{"formula": "tetragonal Sr2Fe2OS2Br2", "sg": "I4/mmm", "xc": "HSE06", "remark": "doubtful", "calculated VBM–CBM gap [eV]": 0.52}